formula	functional	remark	helper saddle energy (nitride) [eV]	transition state energy on oxide with the additive [eV]
HF with O=C(O)CC(F)(F)F at 230 °C and 15000 Pa	B3LYP-D3(BJ)	the pressure is the additive's, beside 1,000 Pa of HF	-0.40	0.20